Computed values

AgTlS [Pnma, No. 62] / HSE06 / calculated energy gap: 1.08 eV